First-principles data

According to r²SCAN+rVV10//rev-vdW-DF2, SiO adspecies on the Al termination of CuAl2(001) (theta phase) (remark: the same calculation in rev-vdW-DF2 missed its lab check on binding energies) has a harmonic Gibbs free energy of adsorption at 10 Pa and 200 °C of -1.73 eV, a harmonic Gibbs free energy of adsorption at 10 Pa and 300 °C of -1.47 eV and a harmonic Gibbs free energy of adsorption at 10 Pa and 400 °C of -1.22 eV.